Calculated properties

Within HSE12, the (100) Pb₂SeTe surface (Pmmn) (4.4 Å thick film) is found to have an E_vac − E_CBM of 3.20 eV. SrCoRuGe2 (I-4m2) was studied in r2SCAN meta-GGA, where its a-axis length equals 4.152 angstrom and its lattice parameter c equals 10.67 angstrom. Within DFT (PBEsol), the (101̄1) Zn₄Al surface (R3̄m) (9.6 Å thick film) (remark: doubtful) is found to have a density of states N(E) averaged over approximately EF ± 0.2 eV of 0.302 states/eV per atom. Sc2In2AlGa2N7 (Cm) was studied in PET-MAD-S 1.6+D3(BJ) (machine-learned potential), where its frequency of the highest optical mode at Γ in the computed cell equals 688.2 cm-1. A Cl dopant on a S site (next to 1 Hg and 3 Zn) in HgZnSSe (Cm) (on 1 of 9 sublattice sites) was studied in HSE06 hybrid DFT (remark: doubtful), where its ΔE_sub equals 0.66 eV. Within HSE06 hybrid DFT, Sn substituting for In in InGaSb2 (Pmc21) (1 in 8) (remark: doubtful: it includes the strain energy of another functional's geometry) is found to have a ΔE_sub of 1.20 eV. Within r2SCAN+D3(BJ), a neutral F monovacancy in ZrP₂O₆F₂ (P3̄) (33-atom simulation cell) is found to have a calculated largest energy gap near the Fermi level of 2.473 eV and a calculated energy separation between the highest filled and lowest empty states of 2.473 eV. Within r2SCAN meta-GGA, W substituting for Ta in TaPdCu4 (F-43m) (1 in 4) is found to have an a-axis length of 6.732 angstrom, an average distance from the dopant site to its 16 nearest neighbors of 2.813 angstrom and a volume change per atom of -0.612 %.